DFT results

crystal, symmetry, method, formation energy [eV/atom]
matlockite-type CeOBr, -, r²SCAN+rVV10, -3.22
Sc6Rh2Ga intermetallic, "Immm, orthorhombic", r2SCAN, -0.65
BaTiGe2O7, C2, r2SCAN, -2.46
Cu6AgZn12 intermetallic, "R-3, rhombohedral", r2SCAN, -0.06
Ca3LaRh2 intermetallic, "C2/m, monoclinic", r2SCAN, -0.39
Ru2Ga2Cu3CaO12, "Pn-3, cubic", r²SCAN+U, -1.58
Li4PrEr3Te8, R-3m, r²SCAN+rVV10, -1.51
ZrCo3Ga2 intermetallic, "P-3m1, trigonal", r2SCAN, -0.32
Sc2RhPdGa4 intermetallic, "Amm2, orthorhombic", r2SCAN, -0.80
YZnGa3 intermetallic, "C2, monoclinic", r2SCAN, -0.46
Al2CdSiO6, "C2/c, monoclinic", r2SCAN, -2.78
Pu2Cl2F3, "C2/m, monoclinic", r²SCAN+U, -3.39
SrZnSb2, P4/nmm, r²SCAN+rVV10, -0.69
platinum copper antimonide PtCuSb4, "P21/c, monoclinic", r2SCAN, -0.19
rubidium lithium cerium iodide Rb2LiCeI6, "Fm-3m, cubic", r²SCAN+U, -1.64
TiBa2O3F, "P4/nmm, tetragonal", r²SCAN+U, -3.34